Calculated properties

Crystal & Case & Method & Remark & O 1s BE shift (initial state only) vs. mean O BE of the defect-free film [eV] & ΔEB(O 1s, initial state) with respect to the same site in the defect-free cell [eV] \\
\hline
a-InGaZnO4 (low density, 4.75 g/cc) & O atom (bonded to 3 In; 3.19 Å from the defect) at interstitial H (charge -1; as a hydroxyl; nearest metals In at 2.7 Å, In at 2.8 Å, In at 2.8 Å, Ga at 2.8 Å and Ga at 2.9 Å) & DFT-r2SCAN & not checked against measurements; a learned potential made the glass; it may ionize in a larger cell; metals trap two of the electrons, and in HSE06 such forms are almost never as stable as charge +1; includes a lasting rearrangement of the glass; without the cell's charged background, about 0.2 eV higher per unit of positive charge; with the core hole its sign may differ & -0.04 & 0.09 \\